Simulation summary

## BaSrIn4O8 in Pm
LDA (VWN) results
remark: doubtful: it includes the strain energy of another functional's geometry
energy of mixing from BaIn2O4 and SrIn2O4 in the P21/m structure: 6.016 meV/atom